| crystal | case | theory | remark | barrier for a neighbouring Ni atom to hop in [eV] |
|---|---|---|---|---|
| nickel vacancy in amorphous Ni55W45 | averaged over sites | RPBE on r²SCAN geometries | not checked against measurements; a learned potential made the glass; sites were chosen for an easy hop of the host's atom | 0.72 |